Computed values

crystal	space group	case	theory	remark	result
Cs2H2Hg3OI8	P1	Ga substituting for Hg (4-fold site), 1 in 6	r²SCAN	doubtful	cell parameter a 7.500 Å; lattice constant b 7.831 Å; cell parameter along the c axis 11.68 Å; volume change per atom -1.079 %
luzonite (Cu$_3$AsS$_4$)	-	point defect Mg$_{\mathrm{As}}$, 1 in 4	GGA-PBEsol	-	cell parameter a 5.221 Å; cell parameter along the c axis 10.52 Å; average of the 4 shortest interatomic distances from the doping site 2.398 Å; volume change per atom 0.582 %
orthorhombic CoMn$_2$Si	Pmmm	-	r²SCAN	doubtful	cell parameter a 2.885 Å; lattice constant b 3.907 Å; cell parameter along the c axis 3.982 Å
monoclinic TiZrSe$_4$	P2/m	point defect As$_{\mathrm{Se}}$ (next to 1 Ti and 2 Zr), 1 in 16	r2SCAN+D3(BJ)	-	cell parameter a 6.001 Å; lattice constant b 3.666 Å; cell parameter along the c axis 6.358 Å; average of the 3 shortest interatomic distances from the doping site 2.603 Å; volume change per atom -1.545 %
γ2-Al$_8$Mn$_5$	R3m	point defect Mg$_{\mathrm{Mn}}$ (next to 6 Al and 6 Mn), 1 in 10	r²SCAN	-	cell parameter a 13.00 Å; cell parameter along the c axis 7.919 Å; average of the 12 shortest interatomic distances from the doping site 2.812 Å; volume change per atom 3.522 %
monoclinic Lu$_2$SiO$_5$	P2$_1$/c	point defect Y$_{\mathrm{Lu}}$ (site 2 of 2), 1 in 8	GGA-PBEsol	-	cell parameter a 9.042 Å; lattice constant b 6.639 Å; cell parameter along the c axis 6.610 Å; average of the 7 shortest interatomic distances from the doping site 2.296 Å; volume change per atom 0.173 %
monoclinic AlNi$_6$Te$_2$	Cm	-	r²SCAN	-	cell parameter a 5.231 Å; lattice constant b 5.231 Å; cell parameter along the c axis 9.782 Å
cubic Co$_4$RhTa	F-43m	-	r²SCAN	-	cell parameter a 6.659 Å
orthorhombic Al$_6$Mn	-	point defect Si$_{\mathrm{Al}}$ (site 2 of 3), 4.17% Si	r²SCAN	-	cell parameter a 7.461 Å; lattice constant b 6.375 Å; cell parameter along the c axis 8.730 Å; average of the 11 shortest interatomic distances from the doping site 2.726 Å; volume change per atom -0.800 %
trigonal In$_2$V$_3$HfC$_2$	P3m1	point defect Mo$_{\mathrm{V}}$ (site 3 of 3), 1 in 12	r²SCAN	-	cell parameter a 3.100 Å; cell parameter along the c axis 13.85 Å; average of the 3 shortest interatomic distances from the doping site 2.121 Å; volume change per atom 0.706 %
Co5Ni2Ge4	P3m1	Ga substituting for Co (next to 7 Co, 6 Ge and 1 Ni), 1 in 15	r²SCAN	-	cell parameter a 3.984 Å; cell parameter along the c axis 9.866 Å; average of the 14 shortest interatomic distances from the doping site 2.625 Å; volume change per atom 0.992 %
Hf2RuPdBi2	I-42d	-	GGA-PBEsol	-	cell parameter a 6.385 Å; cell parameter along the c axis 12.72 Å; volumetric mass density 12.59 g/cm³; average nearest-neighbor distance 2.744 Å; shortest nearest-neighbor distance 2.729 Å
orthorhombic ZnCd$_5$S$_4$Se$_2$	Pmm2	point defect Al$_{\mathrm{Cd}}$ (next to 2 S and 2 Se), 1 in 20	r²SCAN	-	cell parameter a 4.148 Å; lattice constant b 12.51 Å; cell parameter along the c axis 5.869 Å; average of the 4 shortest interatomic distances from the doping site 2.361 Å; volume change per atom -0.191 %
tetragonal Al$_2$PAs	P-4m2	-	r²SCAN	-	cell parameter a 3.943 Å; cell parameter along the c axis 11.13 Å
trigonal Al$_3$Ga$_3$P$_5$Sb	P3m1	-	r²SCAN	-	cell parameter a 3.931 Å; cell parameter along the c axis 19.48 Å
Ca3Mg7In4	P-1	-	r²SCAN	-	cell parameter a 4.778 Å; lattice constant b 8.958 Å; cell parameter along the c axis 9.404 Å